Calculated properties

Q: What does ωB97M-V/SMD//B3LYP-D4 with no outer waters give for the aqueous conversion of [Sn(H2PO4)(H2O)4]⁺ (roughly square pyramidal, singlet, ligand bound by 1 phosphoryl O, protonated at phosphoryl O ×2) to [Sn(H2PO4)(H2O)3]⁺ (seesaw, singlet, ligand bound by 1 phosphoryl O, protonated at phosphoryl O ×2) (balanced by liquid water; ligand, in any protonation state: phosphate) (remark: not checked against measurements)?
A: The standard free energy change ΔG° at 25 °C is -7.7 kJ mol⁻¹.

Task: estimate the r2SCAN+rVV10 result for indium ad-atom on a single freestanding sheet of 2H-phase MoS2 (remark: depends on the cell's size; a carrier spreads over the cell; such values missed their lab check).
Answer: (+1/0) thermodynamic transition level above the valence band edge 1.35 eV, (+1/0) thermodynamic transition level below the conduction band edge 0.42 eV and ε(+1/0) vs. vacuum -4.81 eV

Q: What does DFT (LDA) give for BaTiO3 (perovskite) (stress-free, space group R3m, pseudocubic axes a ≤ b ≤ c) (remark: the same calculation in PBEsol on the r2SCAN+rVV10 structure missed its lab check)?
A: The optical dielectric constant along the a axis is 6.27, the b-axis optical permittivity is 6.27 and the high-frequency dielectric constant along c is 6.30.

Task: estimate the DFT-HSE06 result for B at the N position in wurtzite gallium mononitride (#186).
Answer: ZPL position for hole capture by a center of charge -1 1.74 eV, relaxation energy E_rel (hole capture, initial charge -1) 0.55 eV, average phonon energy for hole capture in charge state -1 56 meV, lower bound on the electron–phonon coupling strength (Huang–Rhys S) for hole capture at defect charge -1 9.9, classical barrier ΔEb for non-radiative hole capture in the -1 charge state 0.64 eV and PL band maximum ħω_max for radiative capture of a VBM hole in charge state -1 1.18 eV

Task: estimate the transition-state theory on HSE06-D3(BJ)//r2SCAN+rVV10 result for the reaction Ru(C5H5)(C5H4)* + H2 → RuH(C5H4)* + CpH on Cu2O(100) with 5.6 bridging OH per nm² (a model of copper's native oxide), carrying the product of RuCp2 → C10H9Ru* + H* (by C-H scission, and then H2O leaves to the gas, taking the surface's OH with it) (1.43 nm² cell, gas at 10 Pa) (remark: not checked against measurements; the precursor's own reaction is doubtful).
Answer: Arrhenius activation energy for reaction from the adsorbed state (250 °C) 1.70 eV, log k (base 10, k in s⁻¹) for the surface reaction from the adsorbed state at 250 °C -5.4, log10(k_rev/s⁻¹) at 250 °C 11.1 and log10 of the fraction of impinging molecules that react at 250 °C -23.9

Q: What does RPBE ΔSCF on r2SCAN+rVV10 geometries give for a C atom (bonded to 2 H and 2 C) of intact adsorbed EtCOOH on clean (111) surface of rhodium (coverage 1.01 per nm²) (remark: its lab check passed, but had no case like this; the hole is probably overscreened in this small cell; a charge-transfer final state, so the main line may lie higher)?
A: The C 1s binding energy (referenced to the Fermi level, calibrated to one measured line) is 285.87 eV.

Q: What does HSE06 on r2SCAN geometries give for an O atom (bonded to 1 In, 2 Ga and 1 Zn; 2.99 Å from the defect) at an O vacancy holding one H (charge +1; as H on metal; the missing O was bonded to 1 Ga and 2 Zn; nearest metals Ga at 1.8 Å, Zn at 1.9 Å, Zn at 2.3 Å, Zn at 2.6 Å and Ga at 3.3 Å) in amorphous In-Ga-Zn-O (In:Ga:Zn = 1:3:6) (remark: such values missed their lab check; a learned potential made the glass)?
A: The oxygen-17 quadrupolar coupling C_Q is 3.87 MHz.

Q: What does r2SCAN+rVV10 give for RuAl (110) surface, bare before adsorption, with 23.9 × 10¹⁴ O atoms/cm² adsorbed (1.00 nm² cell) (remark: a rebuilt layer, which a real surface needn't reach; from a provisional projection; r2SCAN+rVV10's magnetism here may be an artefact)?
A: The ICOHP(O-Al), mean for added O bonded to 3 Al is -5.39 eV and the average O–Al ICOBI of added O atoms coordinated to 3 Al is 0.51.

Task: estimate the DFT-r2SCAN result for an O atom (bonded to 3 In and 1 Zn; 2.97 Å from the defect) at an O vacancy holding one H (charge +1; as H on metal; the missing O was bonded to 4 In; nearest metals In at 1.9 Å, In at 2.2 Å, In at 2.5 Å, Zn at 2.9 Å and In at 2.9 Å) in amorphous InZnO_x (In/Zn = 1/2) (remark: not checked against measurements; a learned potential made the glass; without the cell's charged background, about 0.2 eV higher per unit of positive charge; with the core hole its sign may differ).
Answer: ΔEB(O 1s, initial state) with respect to the pristine-film O average 0.25 eV and initial-state contribution to the O 1s binding energy shift, referenced to the same atom with no defect present 0.06 eV

Q: What does r2SCAN-D4//ωB97X-D3(BJ) give for the gas-phase ion-pair formation e⁻ + Nb(O)H3 → NbH3⁺ + O⁻ + e⁻ (remark: not checked against measurements)?
A: The thermochemical threshold at 0 K is 14.67 eV.

Q: What does ωB97M-V without VV10//ωB97X-D3(BJ) give for gaseous Ge(vinyl)3 (name: trivinylgermanium)?
A: The permanent dipole moment (PDM) is 0.47 D.

Q: What does LAK on r2SCAN geometries give for an In atom (bonded to 6 O; 3.68 Å from the defect) at interstitial H (charge +1; as a hydroxyl; nearest metals Zn at 2.5 Å, In at 2.5 Å, In at 2.6 Å, Ga at 2.7 Å and In at 3.1 Å) in amorphous In-Ga-Zn-O (In:Ga:Zn = 2:1:1) (remark: such values missed their lab check, which had only other elements; a learned potential made the glass)?
A: The indium-115 quadrupolar coupling C_Q is 294 MHz.

Task: estimate the DFT-r2SCAN result for an O atom (bonded to 2 In and 1 Ga; 3.20 Å from the defect) at an O vacancy (charge 0; the missing O was bonded to 1 In and 3 Ga; nearest metals In at 1.5 Å, Ga at 1.6 Å, Ga at 2.7 Å, Ga at 2.7 Å and Ga at 3.1 Å) in amorphous In-Ga oxide (In:Ga = 1:1) (remark: such values missed their lab check; a learned potential made the glass; includes a lasting rearrangement of the glass).
Answer: oxygen-17 quadrupolar coupling C_Q 6.10 MHz and quadrupole asymmetry parameter η 0.55

Task: estimate the r2SCAN on r2SCAN+rVV10 geometries result for the reaction In-O + H2O → In-OH + H-O of one molecule with one In-O bond in glassy InGaZnO4 (at one 2.19 Å bond picked as typical, with the attacked In bonded to 6 O, and the leaving O to 4 In at angles of 108°, 112° and 139° to the bond) (remark: barely checked against measurements; a learned potential made the glass; other bonds change too; probably about 0.2 eV too low, to judge by coupled cluster on molecules; the search is unsure in glasses with a metal; includes the molecule's move from another atom, where it may react more easily; the attacked bond doesn't fully break).
Answer: barrier height from the molecule's lowest-energy configuration adjacent to the bond 0.96 eV

Q: What does RPBE on r2SCAN geometries give for an extra Ti atom in amorphous Ru70Ta30 (relaxed from the largest voids, mean over sites) (remark: not checked against measurements; a learned potential made the glass)?
A: The insertion energy relative to bulk Ti is -0.74 eV.

Q: What does LAK on r2SCAN geometries give for an In atom (bonded to 5 O at 2.08 to 2.28 Å) in amorphous In-Ga-Zn oxide (In:Ga:Zn = 5:1:6) (defect-free, quenched sample 3) (remark: such values missed their lab check, which had only other elements; a learned potential made the glass)?
A: The indium-115 quadrupolar coupling C_Q is -266 MHz.